DFT (PBEsol) gives CuAgPO3 [Pc] a calculated Eg of 0.78 eV.
DFT (PBEsol) predicts that CaZrO3 [I4/mcm] has a calculated Eg of 3.72 eV.
DFT (PBEsol) predicts that a sheet of TaSSe (uniaxial ε = +2% along the shortest lattice translation) has a calculated Eg of 0.00 eV.
hybrid DFT (HSE06) gives LaLiGa [P63/mmc] a calculated Eg of 0.00 eV.
r2SCAN+D3(BJ) predicts that β-O [R-3m] (+2% biaxial strain in the (0001) plane) has a calculated Eg of 2.42 eV.
HSE03 predicts that In2Te3 [Imm2] has a calculated Eg of 0.75 eV. Measurements on In2Te3 (sphalerite, F-43m) find a band gap of 1.04 eV.
DFT (PBEsol) predicts that InYSe2 [Cmme] (lattice fixed to that of InYS2) has a calculated Eg of 0.00 eV.
DFT (r2SCAN) predicts that RuNi3Ag3Al [R3m] has a calculated Eg of 0.00 eV.
hybrid DFT (HSE06) predicts that TaGe2 [Pnma] (lattice fixed to that of MoGe2) has a calculated Eg of 0.00 eV. Experiment gives unstrained TaGe2 (phase not stated) a band gap of 0 eV (metallic, no gap).
hybrid DFT (HSE06) gives BiNbSe4 [Pnna] a calculated Eg of 0.21 eV.
DFT (LDA) gives Nb6Cu7 [R-3m] a calculated Eg of 0.00 eV.
DFT (PBEsol) predicts that Pb2ZrO6 [P-3m1] (on the lattice of Ce2ZrO6) (remark: doubtful: the gap is so narrow that the bands may be crossed or inverted) has a calculated Eg of 0.04 eV.
hybrid DFT (HSE06) predicts that B2 RhIn (ε_biax = +1% in the (110) plane, all other strains zero) has a calculated Eg of 0.00 eV.
DFT (r2SCAN) predicts that HfZrRuNi [P4mm] has a calculated Eg of 0.00 eV.
MS-PBEl predicts that Ti2GaC MAX phase has a calculated Eg of 0.00 eV.
TM gives Ta2MoS4Se2 [P-6m2] (+3% biaxial strain in the (0001) plane, other dimensions held) a calculated Eg of 0.00 eV.